Calculated properties

* ordered CrW0.5Mo0.5N2 (Pmm2), -0.75% equibiaxial strain in (001): SevenNet-0 (machine-learned potential) energy relative to the unstrained cell 2.188 meV/atom, mean in-plane stress, positive in tension -4.909 GPa
* AuPd (R-3m), +1% biaxial strain in (0001), no Poisson relaxation: EAM (force field) energy relative to the unstrained cell 3.662 meV/atom, mean in-plane stress, positive in tension 3.599 GPa
* Ru3CoAl6 (P3m1), +1% uniaxial strain along [1-100], other dimensions held: SevenNet-l3i5 (machine-learned potential) energy relative to the unstrained cell 0.817 meV/atom, uniaxial stress, positive in tension 1.722 GPa
* MgBaLi4Si2 (Pmm2), -1.2% equibiaxial strain in (100): DFT (PBEsol) energy relative to the unstrained cell 1.479 meV/atom, mean in-plane stress, positive in tension -0.851 GPa
* CdTe (cadmium telluride), +3% equibiaxial strain in (111): DFT (r2SCAN) energy relative to the unstrained cell 13.06 meV/atom, mean in-plane stress, positive in tension 2.022 GPa
* ordered PbZr0.6Ti0.4O3 (R3m), +2.4% biaxial strain in (0001), no Poisson relaxation: DFT (PBE) energy relative to the unstrained cell 13.26 meV/atom, mean in-plane stress, positive in tension 6.219 GPa
* ordered Sn0.5Ge0.5 (F-43m), applied [110]–[001] shear of +0.75%: GFN1-xTB (tight binding) energy relative to the unstrained cell 0.112 meV/atom, shear stress 0.184 GPa
* InAl2N3 (Cmc2_1), -1.5% equibiaxial strain in (001): DFT (PBE) energy relative to the unstrained cell 6.503 meV/atom, mean in-plane stress, positive in tension -5.838 GPa